First-principles data

| Formula | Symmetry | Theory | V_zz(O) [×10²¹ V/m²] | EFG asymmetry (O) | Absolute value of eQV_zz/h at the oxygen nucleus [MHz] | Highest ν_NQR(O) [MHz] |
|---|---|---|---|---|---|---|
| K4Ti4OBr12 | C2/m, No. 12 | r2SCAN+U+rVV10 | -2.70 | 0.06 | 1.67 | 0.500 |